{"formula": "Sn2CSi", "sg": "P-4m2, No. 115", "xc": "PET-MAD-S 1.6 (machine-learned potential)", "formation energy [eV atom⁻¹]": 0.6}
{"formula": "Sc3Ta3Cd2", "sg": "P-4m2, No. 115", "xc": "PET-OMat-S (machine-learned potential)", "formation energy [eV atom⁻¹]": 0.2}
{"formula": "ZrPtSi", "sg": "P4222, No. 93", "xc": "SevenNet-0 (machine-learned potential)", "formation energy [eV atom⁻¹]": -0.7}
{"formula": "SrAl2SnO6", "sg": "I-42m, No. 121", "xc": "DFT (PBEsol)", "formation energy [eV atom⁻¹]": -2.5}
{"formula": "Mn2MgB2", "sg": "Cmmm, No. 65", "xc": "SevenNet-l3i5 (machine-learned potential)", "formation energy [eV atom⁻¹]": -0.3}
{"formula": "Ba2ZrTiO6", "sg": "P4/mmm, No. 123", "xc": "DFT (PBEsol)", "formation energy [eV atom⁻¹]": -3.3}
{"formula": "Hf2ZrTiSi4", "sg": "Pm, No. 6", "xc": "TPSS", "remark": "doubtful: it includes the strain energy of another functional's geometry", "formation energy [eV atom⁻¹]": -0.9}
{"formula": "K2InGaSe4", "sg": "I-42m", "xc": "DFT (PBEsol)", "formation energy [eV atom⁻¹]": -0.9}
{"formula": "Pb2CdH6", "sg": "I4/mmm, No. 139", "xc": "DFT (PBEsol)", "formation energy [eV atom⁻¹]": 0.4}
{"formula": "VSnSSe3", "sg": "P3m1, No. 156", "xc": "PBE+D3(BJ)", "formation energy [eV atom⁻¹]": -0.5}
{"formula": "Ti2NbCN2", "sg": "Immm, No. 71", "xc": "r2SCAN+rVV10", "remark": "doubtful: it includes the strain energy of another functional's geometry", "formation energy [eV atom⁻¹]": -1.5}
{"formula": "Ni4GeSi3", "sg": "R3, No. 146", "xc": "DFT-LDA", "formation energy [eV atom⁻¹]": -0.3}
{"formula": "Ta2O5", "sg": "Pmmn, No. 59", "xc": "r2SCAN meta-GGA", "remark": "doubtful: it includes the strain energy of another functional's geometry", "formation energy [eV atom⁻¹]": -3.1, "lab value": "Ta2O5 (phase not stated): formation enthalpy = -2047 kJ/mol, or -3.0308 eV/atom (298 K)"}
{"formula": "IrPt2PdSi4", "sg": "Pm, No. 6", "xc": "DFT (PBE)", "formation energy [eV atom⁻¹]": -0.7}
{"formula": "Ag3CuCl2Br2", "sg": "R-3m", "xc": "PW91", "remark": "doubtful: it includes the strain energy of another functional's geometry", "formation energy [eV atom⁻¹]": -0.4}
{"formula": "ZrHf2TiS8", "sg": "C222, No. 21", "xc": "TPSS", "remark": "doubtful: it includes the strain energy of another functional's geometry", "formation energy [eV atom⁻¹]": -1.4}